Relaxed structures from a DFT study of the reaction O-WF5* + MeOH → O-WF4(OMe)* + HF (co-reactant's ligand exchange; following O-H* + WF6 → O-WF5* + HF; the grafted W is bonded to one O of the surface) on α-cristobalite SiO2(101) with 4.9 single silanols per nm²

They can include metastable forms, forms that only their symmetry keeps from distorting, and reference structures, such as a clean host or a free molecule. Many lattices were held, and may come from another functional. Learned potentials proposed many of the starting structures, and made any amorphous part.

A slab (1 C, 4 F, 18 H, 65 O, 32 Si and 1 W atoms), relaxed in r2SCAN+rVV10 with the first 40 atoms held:
121
Lattice="12.8567 0 0 -2.0524 12.6918 0 0 0 25" pbc="T T F"
H 7.08 2.814 6
H 3.353 5.987 6
H -0.375 9.16 6
H 8.755 12.333 6
H 1.73 0.184 6.474
H 10.859 3.357 6.474
H 7.132 6.53 6.474
H 3.405 9.703 6.474
O 5.86 1.102 7.332
O 2.133 4.275 7.332
O 11.262 7.448 7.332
O 7.535 10.621 7.332
Si 6.589 2.542 7.355
Si 2.862 5.715 7.355
Si -0.866 8.888 7.355
Si 8.264 12.061 7.355
Si 2.254 0.294 7.843
O 9.266 0.518 7.774
Si 11.383 3.467 7.843
O 5.539 3.691 7.774
Si 7.656 6.64 7.843
O 1.812 6.864 7.774
Si 3.929 9.813 7.843
O 10.942 10.037 7.774
O 0 2.816 7.898
O 9.129 5.989 7.898
O 5.402 9.162 7.898
O 1.675 12.335 7.898
Si 5.232 0.017 8.345
O 2.383 1.84 8.29
Si 1.505 3.19 8.345
O 11.512 5.013 8.29
Si 10.634 6.363 8.345
O 7.785 8.186 8.29
Si 6.907 9.536 8.345
O 4.058 11.358 8.29
O 7.806 2.577 8.414
O 4.078 5.75 8.414
O 0.351 8.923 8.414
O 9.48 12.096 8.414
Si 9.111 1.723 8.847
Si 1.644 8.065 8.849
Si 10.777 11.238 8.848
O 10.41 2.679 8.865
Si 5.378 4.893 8.858
O 6.681 5.849 8.865
O 2.955 9.013 8.87
O -0.772 12.188 8.867
O 5.265 0.621 9.845
O 1.558 3.835 9.82
O 10.684 7.017 9.815
O 6.913 10.129 9.853
O 1.38 7.496 10.337
O 10.531 10.664 10.334
O 8.953 1.156 10.351
O 5.197 4.329 10.363
O 0.185 2.087 11.202
O 9.226 5.325 11.179
Si 4.632 0.339 11.302
Si 0.918 3.53 11.264
Si 10.021 6.735 11.25
Si 6.321 9.877 11.335
O 1.832 11.597 11.277
O 5.496 8.486 11.355
O -0.145 4.691 11.618
O 9.001 7.929 11.609
O 3.603 1.528 11.665
O 5.326 11.103 11.709
Si 11.099 10.818 11.841
Si 9.485 1.39 11.864
Si 5.69 4.503 11.899
O 3.389 6.971 11.937
Si 1.916 7.617 11.855
O -0.291 10.152 11.919
O 10.944 0.754 12.104
O 7.177 3.907 12.101
O 9.591 2.952 12.251
Si 8.718 4.309 12.34
O 5.775 6.057 12.341
O 2.066 9.161 12.335
O -1.6 12.371 12.262
O 5.811 0.375 12.419
Si 12.505 1.074 12.356
O 2.081 3.558 12.386
O 11.183 6.713 12.373
Si 4.88 7.399 12.395
O 7.504 9.892 12.435
Si 1.215 10.542 12.351
Si -0.376 5.828 12.75
O 8.428 0.632 12.823
Si 3.388 2.687 12.78
O 4.675 3.664 12.839
O 0.91 6.808 12.832
Si 8.833 9.032 12.786
O 10.09 10.049 12.837
Si 5.137 12.307 12.76
O -0.124 1.779 13.809
O 8.919 5.034 13.789
O 1.259 11.247 13.806
O 4.918 7.97 13.912
H 9.821 5.009 14.145
H 0.776 1.721 14.165
O 3.018 2.03 14.22
O -0.745 5.116 14.167
H 8.615 7.336 14.206
O 8.683 8.3 14.223
H 4.216 8.567 14.204
H -0.41 4.222 14.308
O 5.025 11.685 14.271
H 3.531 1.277 14.538
H 1.746 10.808 14.513
F 3.318 9.92 15.274
F 3.03 12.411 15.788
W 4.502 11.254 15.992
H 6.077 8.003 16.051
O 5.771 10.003 16.256
H 7.529 8.983 16.376
C 6.478 8.838 16.63
F 5.462 12.64 16.744
H 6.343 8.682 17.702
F 3.746 10.879 17.655

A slab (1 C, 4 F, 18 H, 65 O, 32 Si and 1 W atoms), relaxed in r2SCAN+rVV10 with the first 40 atoms held:
121
Lattice="12.8567 0 0 -2.0524 12.6918 0 0 0 25" pbc="T T F"
H 7.08 2.814 6
H 3.353 5.987 6
H -0.375 9.16 6
H 8.755 12.333 6
H 1.73 0.184 6.474
H 10.859 3.357 6.474
H 7.132 6.53 6.474
H 3.405 9.703 6.474
O 5.86 1.102 7.332
O 2.133 4.275 7.332
O 11.262 7.448 7.332
O 7.535 10.621 7.332
Si 6.589 2.542 7.355
Si 2.862 5.715 7.355
Si -0.866 8.888 7.355
Si 8.264 12.061 7.355
Si 2.254 0.294 7.843
O 9.266 0.518 7.774
Si 11.383 3.467 7.843
O 5.539 3.691 7.774
Si 7.656 6.64 7.843
O 1.812 6.864 7.774
Si 3.929 9.813 7.843
O 10.942 10.037 7.774
O 0 2.816 7.898
O 9.129 5.989 7.898
O 5.402 9.162 7.898
O 1.675 12.335 7.898
Si 5.232 0.017 8.345
O 2.383 1.84 8.29
Si 1.505 3.19 8.345
O 11.512 5.013 8.29
Si 10.634 6.363 8.345
O 7.785 8.186 8.29
Si 6.907 9.536 8.345
O 4.058 11.358 8.29
O 7.806 2.577 8.414
O 4.078 5.75 8.414
O 0.351 8.923 8.414
O 9.48 12.096 8.414
Si 9.11 1.722 8.849
Si 10.773 11.236 8.849
O 10.41 2.678 8.865
Si 5.379 4.892 8.852
O 6.679 5.85 8.865
Si 1.65 8.065 8.856
O 2.953 9.022 8.867
O -0.772 12.184 8.869
O 5.235 0.621 9.845
O 1.549 3.835 9.822
O 10.687 7.021 9.813
O 6.91 10.173 9.831
O 5.204 4.298 10.344
O 10.494 10.661 10.329
O 8.946 1.158 10.355
O 1.467 7.488 10.356
O 0.185 2.108 11.234
O 9.226 5.341 11.183
Si 10.014 6.754 11.247
Si 4.62 0.412 11.321
Si 0.909 3.557 11.273
O 5.472 8.549 11.307
Si 6.29 9.944 11.3
O 1.803 11.684 11.404
O -0.149 4.73 11.616
O 8.987 7.949 11.585
O 3.616 1.626 11.668
O 5.304 11.173 11.671
Si 11.065 10.805 11.836
Si 9.485 1.395 11.867
Si 5.713 4.53 11.865
Si 1.945 7.672 11.894
O -0.327 10.133 11.876
O 10.943 0.756 12.096
O 7.186 3.912 12.099
O 3.421 7.062 12.125
O 9.6 2.96 12.239
O 5.83 6.102 12.204
Si 8.727 4.315 12.34
O 2.04 9.228 12.32
O -1.619 12.359 12.25
O 5.824 0.473 12.407
Si 12.501 1.07 12.366
O 2.068 3.612 12.4
O 11.172 6.748 12.376
Si 4.963 7.452 12.393
O 7.476 9.95 12.396
Si 1.14 10.573 12.386
Si -0.376 5.872 12.745
O 8.437 0.641 12.841
Si 3.398 2.78 12.792
O 4.677 3.766 12.844
O 0.905 6.857 12.836
Si 8.773 9.053 12.754
O 10.063 10.028 12.842
Si 5.119 12.351 12.754
O -0.133 1.747 13.83
O 8.938 5.031 13.791
O 5.129 8.034 13.9
O 0.985 11.102 13.901
H 0.753 1.664 14.21
O 3.059 2.137 14.243
H 9.831 4.965 14.161
O -0.739 5.171 14.171
H 8.71 7.385 14.246
H 6.031 8.175 14.22
O 8.424 8.304 14.154
O 4.907 11.696 14.238
H -0.357 4.304 14.349
H 1.592 11.736 14.307
H 3.728 1.618 14.706
F 4.762 0.003 15.258
H 3.122 8.132 15.328
H 1.608 9.1 15.288
O 3.316 10.111 15.73
C 2.551 8.928 15.81
W 4.198 11.671 15.955
F 7.054 0.624 16.299
F 5.665 10.859 16.72
H 2.373 8.702 16.864
F 3.374 11.907 17.611

A slab (1 C, 4 F, 18 H, 65 O, 32 Si and 1 W atoms), relaxed in r2SCAN+rVV10 with the first 40 atoms held:
121
Lattice="12.8567 0 0 -2.0524 12.6918 0 0 0 25" pbc="T T F"
H 7.08 2.814 6
H 3.353 5.987 6
H -0.375 9.16 6
H 8.755 12.333 6
H 1.73 0.184 6.474
H 10.859 3.357 6.474
H 7.132 6.53 6.474
H 3.405 9.703 6.474
O 5.86 1.102 7.332
O 2.133 4.275 7.332
O 11.262 7.448 7.332
O 7.535 10.621 7.332
Si 6.589 2.542 7.355
Si 2.862 5.715 7.355
Si -0.866 8.888 7.355
Si 8.264 12.061 7.355
Si 2.254 0.294 7.843
O 9.266 0.518 7.774
Si 11.383 3.467 7.843
O 5.539 3.691 7.774
Si 7.656 6.64 7.843
O 1.812 6.864 7.774
Si 3.929 9.813 7.843
O 10.942 10.037 7.774
O 0 2.816 7.898
O 9.129 5.989 7.898
O 5.402 9.162 7.898
O 1.675 12.335 7.898
Si 5.232 0.017 8.345
O 2.383 1.84 8.29
Si 1.505 3.19 8.345
O 11.512 5.013 8.29
Si 10.634 6.363 8.345
O 7.785 8.186 8.29
Si 6.907 9.536 8.345
O 4.058 11.358 8.29
O 7.806 2.577 8.414
O 4.078 5.75 8.414
O 0.351 8.923 8.414
O 9.48 12.096 8.414
Si 9.11 1.722 8.849
Si 10.773 11.236 8.85
O 10.41 2.678 8.865
Si 5.379 4.892 8.851
O 6.679 5.85 8.865
Si 1.65 8.065 8.856
O 2.953 9.022 8.866
O -0.772 12.184 8.869
O 5.236 0.622 9.845
O 1.55 3.832 9.824
O 10.681 7.022 9.814
O 6.913 10.173 9.829
O 5.203 4.298 10.343
O 10.496 10.662 10.331
O 8.944 1.158 10.354
O 1.467 7.489 10.356
O 0.175 2.112 11.234
O 9.221 5.344 11.188
Si 10.01 6.757 11.25
Si 4.614 0.413 11.318
Si 0.906 3.557 11.273
O 5.466 8.552 11.303
Si 6.285 9.947 11.295
O 1.794 11.686 11.395
O -0.147 4.735 11.614
O 8.984 7.952 11.593
O 3.614 1.63 11.662
O 5.299 11.18 11.653
Si 11.061 10.81 11.84
Si 9.478 1.395 11.867
Si 5.71 4.533 11.865
Si 1.942 7.676 11.895
O -0.332 10.138 11.891
O 10.936 0.756 12.099
O 7.182 3.914 12.102
O 3.418 7.066 12.13
O 9.595 2.96 12.238
O 5.826 6.105 12.203
Si 8.723 4.315 12.344
O 2.038 9.233 12.316
O -1.624 12.364 12.253
O 5.814 0.469 12.41
Si 12.493 1.074 12.367
O 2.061 3.606 12.405
O 11.17 6.749 12.378
Si 4.961 7.456 12.393
O 7.467 9.955 12.395
Si 1.139 10.579 12.387
Si -0.377 5.874 12.745
Si 5.113 12.349 12.746
O 8.427 0.643 12.838
Si 3.396 2.779 12.792
O 4.671 3.771 12.843
O 0.901 6.863 12.836
Si 8.765 9.06 12.756
O 10.054 10.036 12.843
O -0.142 1.752 13.831
O 8.935 5.027 13.796
O 5.131 8.041 13.898
O 0.998 11.113 13.901
H 0.742 1.661 14.214
O 3.067 2.13 14.242
H 9.83 4.962 14.163
O -0.737 5.17 14.17
H 6.034 8.186 14.214
O 8.41 8.322 14.16
O 4.906 11.675 14.22
H -0.359 4.299 14.341
H 8.707 7.41 14.27
H 1.619 11.73 14.312
H 3.742 1.614 14.703
H 1.652 9.07 15.235
F 2.736 12.672 15.296
H 3.153 8.098 15.407
O 3.338 10.089 15.741
C 2.56 8.915 15.822
W 4.236 11.641 15.953
F 7.105 0.59 16.284
F 5.725 10.814 16.66
H 2.314 8.733 16.87
F 3.465 11.87 17.634

A slab (1 C, 4 F, 18 H, 65 O, 32 Si and 1 W atoms), relaxed in r2SCAN+rVV10 with the first 40 atoms held:
121
Lattice="12.8567 0 0 -2.0524 12.6918 0 0 0 25" pbc="T T F"
H 7.08 2.814 6
H 3.353 5.987 6
H -0.375 9.16 6
H 8.755 12.333 6
H 1.73 0.184 6.474
H 10.859 3.357 6.474
H 7.132 6.53 6.474
H 3.405 9.703 6.474
O 5.86 1.102 7.332
O 2.133 4.275 7.332
O 11.262 7.448 7.332
O 7.535 10.621 7.332
Si 6.589 2.542 7.355
Si 2.862 5.715 7.355
Si -0.866 8.888 7.355
Si 8.264 12.061 7.355
Si 2.254 0.294 7.843
O 9.266 0.518 7.774
Si 11.383 3.467 7.843
O 5.539 3.691 7.774
Si 7.656 6.64 7.843
O 1.812 6.864 7.774
Si 3.929 9.813 7.843
O 10.942 10.037 7.774
O 0 2.816 7.898
O 9.129 5.989 7.898
O 5.402 9.162 7.898
O 1.675 12.335 7.898
Si 5.232 0.017 8.345
O 2.383 1.84 8.29
Si 1.505 3.19 8.345
O 11.512 5.013 8.29
Si 10.634 6.363 8.345
O 7.785 8.186 8.29
Si 6.907 9.536 8.345
O 4.058 11.358 8.29
O 7.806 2.577 8.414
O 4.078 5.75 8.414
O 0.351 8.923 8.414
O 9.48 12.096 8.414
Si 9.11 1.723 8.847
Si 1.645 8.066 8.849
Si 10.777 11.237 8.847
O 10.411 2.678 8.865
Si 5.378 4.894 8.857
O 6.681 5.849 8.866
O 2.956 9.014 8.871
O -0.772 12.188 8.868
O 5.266 0.624 9.843
O 1.557 3.832 9.823
O 10.682 7.02 9.814
O 6.913 10.13 9.853
O 8.951 1.152 10.35
O 1.386 7.494 10.336
O 10.531 10.656 10.33
O 5.197 4.328 10.361
O 0.193 2.084 11.211
O 9.242 5.317 11.182
Si 4.64 0.341 11.303
Si 0.924 3.527 11.271
Si 10.027 6.732 11.253
Si 6.33 9.876 11.337
O 1.845 11.597 11.281
O 5.511 8.481 11.36
O -0.136 4.689 11.634
O 9 7.917 11.621
O 3.609 1.526 11.67
O 5.33 11.097 11.715
Si -1.746 10.808 11.832
Si 9.494 1.382 11.859
Si 5.7 4.498 11.894
O 3.402 6.969 11.932
Si 1.929 7.617 11.851
O -0.277 10.144 11.898
O 10.952 0.739 12.087
O 7.187 3.898 12.086
O 9.602 2.942 12.249
O -1.587 12.361 12.249
Si 8.727 4.298 12.337
O 5.788 6.05 12.34
O 2.082 9.16 12.328
Si 1.223 10.537 12.346
O 5.824 0.38 12.415
Si 12.51 1.06 12.354
O 2.092 3.555 12.391
O 11.195 6.718 12.369
Si 4.892 7.392 12.396
O 7.519 9.898 12.43
O 8.44 0.624 12.822
Si 3.399 2.686 12.785
O 4.688 3.66 12.837
Si -0.365 5.836 12.755
O 0.924 6.81 12.831
Si 8.842 9.033 12.789
O 10.108 10.037 12.833
Si 5.145 12.306 12.759
O -0.13 1.744 13.816
O 8.914 5.017 13.79
O 1.251 11.231 13.806
O 4.93 7.957 13.916
H 0.765 1.674 14.182
O 3.039 2.036 14.231
H 9.813 4.998 14.151
O -0.742 5.149 14.183
H 8.587 7.357 14.225
O 8.691 8.317 14.235
H 4.233 8.561 14.206
O 5.025 11.693 14.274
H -0.361 4.284 14.372
H 1.748 10.797 14.51
H 3.575 1.307 14.567
F 3.331 9.922 15.283
F 3.03 12.414 15.793
W 4.508 11.264 15.994
H 6.122 8.029 16.063
O 5.791 10.025 16.257
H 7.557 9.024 16.421
C 6.502 8.869 16.649
F 5.457 12.658 16.745
H 6.342 8.714 17.718
F 3.761 10.881 17.661

A slab (1 C, 4 F, 18 H, 65 O, 32 Si and 1 W atoms), relaxed in r2SCAN+rVV10 with the first 40 atoms held:
121
Lattice="12.8567 0 0 -2.0524 12.6918 0 0 0 25" pbc="T T F"
H 7.08 2.814 6
H 3.353 5.987 6
H -0.375 9.16 6
H 8.755 12.333 6
H 1.73 0.184 6.474
H 10.859 3.357 6.474
H 7.132 6.53 6.474
H 3.405 9.703 6.474
O 5.86 1.102 7.332
O 2.133 4.275 7.332
O 11.262 7.448 7.332
O 7.535 10.621 7.332
Si 6.589 2.542 7.355
Si 2.862 5.715 7.355
Si -0.866 8.888 7.355
Si 8.264 12.061 7.355
Si 2.254 0.294 7.843
O 9.266 0.518 7.774
Si 11.383 3.467 7.843
O 5.539 3.691 7.774
Si 7.656 6.64 7.843
O 1.812 6.864 7.774
Si 3.929 9.813 7.843
O 10.942 10.037 7.774
O 0 2.816 7.898
O 9.129 5.989 7.898
O 5.402 9.162 7.898
O 1.675 12.335 7.898
Si 5.232 0.017 8.345
O 2.383 1.84 8.29
Si 1.505 3.19 8.345
O 11.512 5.013 8.29
Si 10.634 6.363 8.345
O 7.785 8.186 8.29
Si 6.907 9.536 8.345
O 4.058 11.358 8.29
O 7.806 2.577 8.414
O 4.078 5.75 8.414
O 0.351 8.923 8.414
O 9.48 12.096 8.414
Si 9.11 1.723 8.848
O 10.41 2.679 8.865
Si 5.378 4.891 8.851
O 6.679 5.85 8.865
Si 1.651 8.065 8.858
O 2.954 9.021 8.866
Si 10.775 11.237 8.851
O -0.774 12.187 8.868
O 5.241 0.635 9.838
O 1.541 3.828 9.826
O 10.672 7.021 9.815
O 6.913 10.171 9.831
O 5.199 4.288 10.338
O 10.517 10.661 10.337
O 8.944 1.158 10.352
O 1.467 7.496 10.36
O 0.133 2.129 11.239
O 9.196 5.35 11.189
Si 9.993 6.759 11.247
Si 4.577 0.399 11.29
Si 0.887 3.563 11.274
O 5.451 8.541 11.282
Si 6.262 9.941 11.286
O 1.737 11.679 11.284
O 3.581 1.62 11.634
O -0.154 4.754 11.606
O 8.968 7.957 11.589
O 5.273 11.171 11.639
Si 9.451 1.401 11.872
Si 5.686 4.519 11.867
Si 1.933 7.687 11.903
Si 11.054 10.829 11.855
O -0.338 10.172 11.966
O 10.905 0.763 12.132
O 7.162 3.913 12.119
O 9.572 2.967 12.243
O 5.801 6.093 12.196
O 3.405 7.073 12.15
Si 8.702 4.323 12.348
O 2.038 9.247 12.312
O -1.651 12.386 12.26
O 5.758 0.431 12.404
Si 12.464 1.094 12.38
O 2.041 3.599 12.408
O 11.148 6.754 12.379
Si 4.951 7.454 12.386
O 7.435 9.948 12.401
Si 1.167 10.608 12.369
Si -0.391 5.887 12.742
Si 8.748 9.07 12.745
Si 5.073 12.341 12.729
O 8.375 0.655 12.82
Si 3.37 2.751 12.781
O 4.645 3.748 12.832
O 0.88 6.881 12.834
O 10.027 10.053 12.84
O -0.156 1.771 13.842
O 8.927 5.042 13.798
O 1.224 11.312 13.821
O 5.191 8.049 13.88
H 9.831 4.984 14.145
H 6.122 8.185 14.11
H 0.74 1.696 14.201
O 3.04 2.083 14.221
O -0.761 5.176 14.162
H 8.695 7.404 14.235
O 8.4 8.322 14.156
O 4.923 11.667 14.212
H -0.362 4.318 14.346
H 1.706 10.887 14.544
H 3.644 1.428 14.595
F 5.188 0.241 15.615
F 3.03 10.389 15.674
W 4.434 11.618 15.999
F 7.705 0.257 16.412
H 7.006 8.842 16.407
O 5.527 10.242 16.42
H 5.33 8.219 16.535
C 6.023 8.999 16.857
F 3.817 11.753 17.756
H 6.102 9.018 17.946
